We ran r²SCAN+rVV10 on amorphous Zn57Si22Sn21 oxide (remark: a learned potential made the glass) and found that its specific mass is 5.10 g/cm^3. We ran r²SCAN+rVV10 on amorphous Nb12Ba9Te79 oxide (remark: a learned potential made the glass) and found that its gravimetric density is 5.357 g/cm^3, its Young modulus is 43.505 GPa, its ⟨CN_cation⟩ is 4.622, its avg. bond length is 2.106 angstrom and its E$_{form}$ is -1.507 eV atom⁻¹. We ran r²SCAN+rVV10 on glassy In$_{2}$O$_{3}$-Ga$_{2}$O$_{3}$ (molar ratio 67:33) (remark: a learned potential made the glass) and found that its specific mass is 6.36 g/cm^3. We ran a learned potential on amorphous As26Si20S54 and found that its specific mass is 2.348 g/cm^3, its atomic number density ρ$_{0}$ is 33.348 atoms/nm³ and its mean coordination number ⟨r⟩ is 2.670.